First-principles data

aqueous conversion of [In(HS)(H2O)5]²⁺ (distorted octahedral, singlet) to [In(HS)(H2O)6]²⁺ (pentagonal bipyramidal, singlet), balanced by liquid water; ligand, in any protonation state: sulfide | r2SCAN-D4/SMD//B3LYP-D4 with no outer waters (remark: not checked against measurements) | ΔG⦵ at 25 °C: 14.4 kJ/mol
aqueous conversion of [Sb(C6H4O2)(OH)(H2O)] (seesaw, singlet, ligand bound by 2 phenolic O) to [Sb(C6H4O2)(OH)(H2O)2] (square pyramidal, singlet, ligand bound by 2 phenolic O), balanced by liquid water; ligand, in any protonation state: catecholate | PBE0-D3(BJ)/SMD//B3LYP-D4 with no outer waters (remark: not checked against measurements) | ΔG⦵ at 25 °C: 9.5 kJ/mol
aqueous conversion of [Fe(CN)3(H2O)3] (octahedral, doublet, ligand bound by 3 C) to [Fe(CN)3(H2O)3] (octahedral, sextet, ligand bound by 3 C), ligand, in any protonation state: cyanide | LC-ωPBE-D3(BJ)/SMD//B3LYP-D4 with no outer waters (remark: not checked against measurements) | ΔG⦵ at 25 °C: 63.4 kJ/mol
aqueous conversion of [Cu(H2NSO3)(H2O)3] (roughly tetrahedral, singlet, ligand bound by 1 amide N) to [Cu(H2NSO3)(H2O)] (linear, singlet, ligand bound by 1 amide N), balanced by liquid water; ligand, in any protonation state: sulfamate | ωB97M-V/SMD//B3LYP-D4 with no outer waters (remark: not checked against measurements) | ΔG⦵ at 25 °C: -5.7 kJ/mol
aqueous conversion of [Ba(C4H4O6)(H2O)7] (distorted bicapped square antiprismatic, singlet, ligand bound by 2 alcohol OH and 1 carboxyl O, protonated at coordinated alcohol O ×2) to [Ba(C4H4O6)(H2O)6] (capped square antiprismatic, singlet, ligand bound by 2 alcohol OH and 1 carboxyl O, protonated at coordinated alcohol O ×2), balanced by liquid water; ligand, in any protonation state: L-tartrate | PBE0-D3(BJ)/SMD//B3LYP-D4 with no outer waters (remark: not checked against measurements) | ΔG⦵ at 25 °C: -10.7 kJ/mol
aqueous conversion of [MoO3(C2H3O2)]⁻ (tetrahedral, singlet, ligand bound by 1 carboxyl O) to [MoO3(C2H3O2)(H2O)]⁻ (octahedral, singlet, ligand bound by 2 carboxyl O), balanced by liquid water; ligand, in any protonation state: acetate | r2SCAN-D4/SMD//B3LYP-D4 with no outer waters (remark: not checked against measurements) | ΔG⦵ at 25 °C: 2.9 kJ/mol
aqueous conversion of [Sn(NH2OH)(H2O)5]²⁺ (distorted pentagonal pyramidal, singlet, ligand bound by 1 O on N, protonated at amine N) to [Sn(NH2OH)(H2O)3]²⁺ (seesaw, singlet, ligand bound by 1 O on N, protonated at amine N), balanced by liquid water; ligand, in any protonation state: hydroxylamine | r2SCAN-D4/SMD//B3LYP-D4 with no outer waters (remark: not checked against measurements) | ΔG⦵ at 25 °C: -3.4 kJ/mol
reaction [Zn(NH₃)(OH)(H₂O)₄]⁺ (octahedral, singlet) → [Zn(NH₃)(OH)(H₂O)₃]⁺ (trigonal bipyramidal, singlet) in water, balancing H2O in the liquid state | ωB97M-V/SMD//B3LYP-D4 with 12 explicit outer waters and a learned potential's vibrations (remark: not checked against measurements; unsure by about 10 kJ/mol) | ΔG⦵ at 25 °C: 1.0 kJ/mol
aqueous conversion of [In(CH3S)(H2O)5]²⁺ (distorted octahedral, singlet, ligand bound by 1 thiol S) to [In(CH3S)(H2O)6]²⁺ (pentagonal bipyramidal, singlet, ligand bound by 1 thiol S), balanced by liquid water; ligand, in any protonation state: methanethiolate | r2SCAN-D4/SMD//B3LYP-D4 with no outer waters (remark: not checked against measurements) | ΔG⦵ at 25 °C: 16.1 kJ/mol
aqueous conversion of [Al(H3SiO4)2(H2O)4]⁺ (octahedral, singlet, ligand bound by 2 O, protonated at O ×6) to [Al(H3SiO4)2(H2O)3]⁺ (trigonal bipyramidal, singlet, ligand bound by 2 O, protonated at O ×6), balanced by liquid water; ligand, in any protonation state: silicate | LC-ωPBE-D3(BJ)/SMD//B3LYP-D4 with no outer waters (remark: not checked against measurements) | ΔG⦵ at 25 °C: 4.5 kJ/mol
aqueous conversion of [Ce(NH2O)(H2O)6]²⁺ (distorted dodecahedral, doublet, ligand bound by 1 O on N and 1 amine N) to [Ce(NH2OH)(OH)(H2O)6]²⁺ (square antiprismatic, doublet, ligand bound by 1 O on N, protonated at amine N), balanced by liquid water; ligand, in any protonation state: hydroxylamine | LC-ωPBE-D3(BJ)/SMD//B3LYP-D4 with no outer waters (remark: not checked against measurements) | ΔG⦵ at 25 °C: 14.7 kJ/mol
aqueous conversion of [InCl2(OH)(H2O)3] (octahedral, singlet) to [InCl2(OH)(H2O)] (tetrahedral, singlet), balancing H2O in the liquid state | ωB97M-V/SMD//B3LYP-D4 with no outer waters (remark: not checked against measurements) | ΔG⦵ at 25 °C: 6.5 kJ/mol
aqueous conversion of [Al(C4H4O4)(H2O)5]⁺ (octahedral, singlet, ligand bound by 1 carboxyl O) to [Al(C4H4O4)(H2O)4]⁺ (octahedral, singlet, ligand bound by 2 carboxyl O), balanced by liquid water; ligand, in any protonation state: succinate | r2SCAN-D4/SMD//B3LYP-D4 with no outer waters (remark: not checked against measurements) | ΔG⦵ at 25 °C: 11.4 kJ/mol
the aqueous conversion of [Co(NH3)4(H2O)2]²⁺ (octahedral, quartet) to [Co(NH3)4]²⁺ (tetrahedral, quartet), balanced by liquid water | ωB97M-V/SMD//B3LYP-D4 with no outer waters (remark: not checked against measurements) | ΔG⦵ at 25 °C: -1.7 kJ/mol
aqueous conversion of [CeF(H2O)7]²⁺ (distorted dodecahedral, doublet) to [CeF(H2O)6]²⁺ (pentagonal bipyramidal, doublet), balancing H2O in the liquid state | PBE0-D3(BJ)/SMD//B3LYP-D4 with no outer waters (remark: not checked against measurements) | ΔG⦵ at 25 °C: 2.1 kJ/mol
aqueous conversion of [Co(OH)2(H2O)4] (octahedral, quartet) to [Co(OH)2(H2O)3] (trigonal bipyramidal, quartet), balancing H2O in the liquid state | r2SCAN-D4/SMD//B3LYP-D4 with no outer waters (remark: not checked against measurements) | ΔG⦵ at 25 °C: -15.7 kJ/mol
aqueous conversion of [Si(C3H2O4)(C3H3O4)(OH)(H2O)2] (octahedral, singlet, ligand bound by 3 carboxyl O, protonated at carboxyl O) to [Si(C3H3O4)2(OH)2] (tetrahedral, singlet, ligand bound by 2 carboxyl O, protonated at carboxyl O ×2), balanced by liquid water; ligand, in any protonation state: malonate | ωB97M-V/SMD//B3LYP-D4 with 12 explicit outer waters and a learned potential's vibrations (remark: not checked against measurements; unsure by about 10 kJ/mol) | ΔG⦵ at 25 °C: 12.0 kJ/mol
aqueous conversion of [ScF(H2O)5]²⁺ (octahedral, singlet) to [ScF(H2O)6]²⁺ (pentagonal bipyramidal, singlet), balancing H2O in the liquid state | LC-ωPBE-D3(BJ)/SMD//B3LYP-D4 with no outer waters (remark: not checked against measurements) | ΔG⦵ at 25 °C: 18.6 kJ/mol
aqueous conversion of [Mg(H3SiO4)(H2O)5]⁺ (octahedral, singlet, ligand bound by 1 O, protonated at O ×3) to [Mg(H3SiO4)(H2O)4]⁺ (octahedral, singlet, ligand bound by 1 O and 1 OH, protonated at O ×2 and coordinated O), balanced by liquid water; ligand, in any protonation state: silicate | r2SCAN-D4/SMD//B3LYP-D4 with no outer waters (remark: not checked against measurements) | ΔG⦵ at 25 °C: 17.6 kJ/mol
the aqueous conversion of [Ba(C5H7O2)(H2O)7]⁺ (distorted tricapped trigonal prismatic, singlet, ligand bound by 2 carbonyl O) to [Ba(C5H7O2)(H2O)6]⁺ (dodecahedral, singlet, ligand bound by 2 carbonyl O), balanced by liquid water; ligand, in any protonation state: acetylacetonate | r2SCAN-D4/SMD//B3LYP-D4 with no outer waters (remark: not checked against measurements) | ΔG⦵ at 25 °C: 1.8 kJ/mol
aqueous conversion of [Zn(C3H4N2)2(H2O)4]²⁺ (octahedral, singlet, ligand bound by 2 ring N, protonated at ring N ×2) to [Zn(C3H4N2)2(H2O)2]²⁺ (tetrahedral, singlet, ligand bound by 2 ring N, protonated at ring N ×2), balanced by liquid water; ligand, in any protonation state: imidazole | ωB97M-V/SMD//B3LYP-D4 with no outer waters (remark: not checked against measurements) | ΔG⦵ at 25 °C: -4.2 kJ/mol
aqueous conversion of [VOF3(H2O)2] (distorted octahedral, singlet) to [VOF3(H2O)] (square pyramidal, singlet), balancing H2O in the liquid state | LC-ωPBE-D3(BJ)/SMD//B3LYP-D4 with no outer waters (remark: not checked against measurements) | ΔG⦵ at 25 °C: -3.5 kJ/mol
aqueous conversion of [NbO(C3H2O4)(OH)(H2O)2] (distorted octahedral, singlet, ligand bound by 2 carboxyl O) to [NbO(C3H3O4)(OH)2(H2O)] (octahedral, singlet, ligand bound by 2 carboxyl O, protonated at carboxyl O), balanced by liquid water; ligand, in any protonation state: malonate | LC-ωPBE-D3(BJ)/SMD//B3LYP-D4 with no outer waters (remark: not checked against measurements) | ΔG⦵ at 25 °C: 2.0 kJ/mol
aqueous conversion of [Ni(SO4)(OH)(H2O)4]⁻ (octahedral, triplet, ligand bound by 1 sulfuryl O) to [Ni(SO4)(OH)(H2O)3]⁻ (octahedral, triplet, ligand bound by 2 sulfuryl O), balanced by liquid water; ligand, in any protonation state: sulfate | LC-ωPBE-D3(BJ)/SMD//B3LYP-D4 with no outer waters (remark: not checked against measurements) | ΔG⦵ at 25 °C: 0.1 kJ/mol